DFT results

| compound | symmetry | case | theory | result |
|---|---|---|---|---|
| ditantalum pentoxide (Ta2O5) | Cmmm | +3% biaxial strain in the (001) plane | DFT-PBE | direction-averaged hole mass mh (harmonic mean) 2.294 m_e; elastic strain energy 39.18 meV per atom; mean in-plane stress σ∥ (positive = tensile) 14.02 GPa |
| Cd2SSe | P3m1 | - | PBE+D4 | direction-averaged hole mass mh (harmonic mean) 0.253 m_e |